Q: What does HSE give for the ordered FrBr<sub>0.8</sub>I<sub>0.2</sub> (100) surface [Immm] (10.5 Å film)?
A: The ionization potential (IP) is 5.70 eV.

Q: What does GGA-PBEsol give for the Ba<sub>2</sub>PdSe (11-20) surface [R-3m] (6.8 Å film)?
A: The ionization potential (IP) is 3.09 eV.

Q: What does HSEsol give for the Sc<sub>2</sub>GeTe<sub>4</sub> (100) surface [I-4m2] (5.8 Å film)?
A: The ionization potential (IP) is 5.35 eV.

Task: estimate the TASK result for the orthorhombic silver indium selenide (010) surface (17.1 Å film).
Answer: ionization potential (IP) 5.71 eV

Task: estimate the DFT-LDA result for a (11-20) film of KIrS2 (about 11 Å thick (on the ordered crystal's own axes), with Cs for the outermost K).
Answer: ionization potential (IP) 2.95 eV

Q: What does r²SCAN give for B<sub>C</sub> in a sheet of LiCN<sub>4</sub>H<sub>2</sub>O (1 in 4)?
A: The ionization potential (IP) is 5.16 eV.

Q: What does DFT-LDA give for the (010) surface of Cd3S2Te [Fdd2] (12.8 Å film)?
A: The ionization potential (IP) is 5.73 eV.

Task: estimate the HSE result for the RbCaBrI<sub>2</sub> (010) surface [P2<sub>1</sub>/m] (6.9 Å film).
Answer: ionization potential (IP) 6.58 eV